r²SCAN ΔSCF on r²SCAN+rVV10 geometries predicts that a surface Hf atom (bonded to 5 O, and to F of the adsorbate; 1.3 Å below the adsorbate-free surface's top heavy atom) beside reacted F2 (split into 2 × F (on Hf)) on OH-terminated amorphous HfO2 (6.7 OH nm⁻²) (adsorption density 0.84 nm⁻²) (remark: its lab check passed, but had no case like this; one small patch, and a learned potential made the glass; its calibration, in a metal, may not carry over; other products may be lower; less sure for a transition metal in a compound) has a Hf 4f7/2 BE (vs. E_vac of the adsorbate-free surface, one-point calibration to experiment) of 21.39 eV.